crystal, system, method, shortest Zn-Ir distance from the solute [Å], Bader charge of the Zn solute [e], Voronoi volume of the Zn solute [Å³]
zinc at the Σ5 (001) twist grain boundary in face-centered cubic iridium, "most stable site, one solute atom per 0.74 nm²", r2SCAN meta-GGA, 2.77, 0.69, 16.0